First-principles data

Q: What does non-spin-polarized r²SCAN+rVV10//rev-vdW-DF2 give for the reaction SiF3CH3* → SiF2CH3* + F* on CsCl-type RuSi(110) (remark: the same calculation in rev-vdW-DF2 missed its lab check; these minima needn't be the lowest)?
A: The E_a,fwd (from the adjacent pre-TS minimum) is 1.178 eV and the reverse activation barrier from the local minimum immediately after the transition state is 0.236 eV.

Q: What does RPBE//r²SCAN+rVV10 give for the reaction HF(g) → HF(surface, split or whole) on hydroxylated (001) surface of anatase TiO2, carrying 4.7 terminal OH per nm², with 3.1 HF per nm² adsorbed (1.28 nm² slab cell) (remark: not checked against measurements)?
A: The average reaction energy from zero to this coverage is -0.78 eV and the avg. reaction energy, initial coverage 1.6 nm⁻², final coverage as stated is -0.95 eV.